Calculated properties

DFT (PBEsol) gives monoclinic K2CeAg2S4 [C2/m, #12] (-4.5% uniaxial deformation along [001], cell otherwise fixed) a hole mass (harmonic mean over directions) of 1.008 m_e, an energy relative to the unstrained cell of 10.65 meV/atom and a uniaxial stress, positive in tension of -3.047 GPa.
SevenNet-l3i5 (machine-learned potential) gives GdCuAl4Ge2 [R-3m] a volume of 19 Å³ per atom.
PET-MAD-S 1.6 (machine-learned potential) predicts that NaVN2 [Fd-3m] has a longitudinal speed of sound in a polycrystal of 7.249 km/s, a transverse speed of sound in a polycrystal of 2.465 km/s and an elastic Debye temperature of 324.2 K.
r2SCAN meta-GGA predicts that hexagonal BaNiO3 [P63mc, #186] ((10-10) plane strained biaxially by +2%) has a calculated band gap of 1.6 eV.
rVV10 predicts that orthorhombic C2H2N2O [Pnma, #62] (P = 1 GPa) (remark: doubtful: it relaxed to a cell whose proportions differ from the given one's by over 8%) has a volume of 10 Å³ per atom.
r2SCAN meta-GGA gives Hf6TiMnPd4 [I4mm] (+4.5% shear strain between [110] and [001]) (remark: not the ground state; doubtful) a calculated band gap of 0.0 eV.
vdW-DF3-opt2 gives trigonal Sc3TiSn2N2 [P3m1, #156] a density of states within about 0.2 eV of the Fermi level of 0.402 states/eV per atom.
DFT (PBEsol) predicts that trigonal Mn2N [P-31m, #162] (120-degree spin ordering) has a net magnetic moment of 0.0 μB per atom.